DFT results

Compound	Space group	Case	Functional	Remark	Result	experiment
3C-carborundum	F-43m, No. 216	(110) face, H-terminated 12.3 Å slab	PBE	-	ionization potential 5.09 eV	-
ordered W₀.₅Mo₀.₅S₀.₅Se₁.₅	P3m1, No. 156	neutral S vacancy, 24-atom simulation cell, with respect to the elemental phases	rVV10	-	formation energy 3.36 eV	-
Ge3C	P63mc	(11-20) surface, 7.3 Å film	PBEsol	doubtful: it includes the strain energy of another functional's geometry	surface energy 0.74 J/m2	-
alpha′-Ag₃In	-	(111) face, 9.8 Å slab	BLYP	doubtful: it includes the strain energy of another functional's geometry	surface energy 0.13 J/m2	-
ordered HfNI₀.₅Br₀.₅	-	S-on-Br substitution in a sheet, sublattice concentration 1/4	PBE	doubtful: the moment doesn't fit the electron count, so bands are partly filled on this k-mesh	net spin moment of the cell 0.556 μB; largest spin moment on one atom 0.094 μB	-
wurtzite CdS	P63mc	(11-20) surface, 4.1 Å film	HSE06@PBE	-	computed smallest direct gap 3.289 eV	bulk CdS (wurtzite, P63mc): band gap 2.5 eV (bulk)
YAlO3	R-3c	-	revPBE	-	computed widest gap near the Fermi level 5.190 eV; computed gap between filled and empty levels 5.190 eV	-
aluminium trichloride	-	Se-on-Cl substitution in a sheet, 4.17% Se-doped, at an in-plane biaxial strain of +1%	PBEsol	-	net spin moment of the cell 1 μB; largest spin moment on one atom 0.520 μB	-
anhydrite (CaSO4)	Cmcm	(100) surface, 10.5 Å film	r2SCAN	-	computed band gap 6.42 eV	-
Cd5SSe2Te2	R3m	-	PET-MAD-S 1.6 (machine-learned potential)	-	bulk modulus 44 GPa	-
ordered Hf₀.₅Ti₀.₅Si₂	Amm2, No. 38	(010) face, 3.6 Å slab	r2SCAN	-	surface energy 2.04 J/m2	-
PbSnSSe	R3m, No. 160	(11-20) face, 8.5 Å slab	PBE	-	mean distance to the nearest neighbour 2.717 Å; distance between the film's outermost nuclei 6.649 Å; shortest distance between two atoms 2.638 Å	-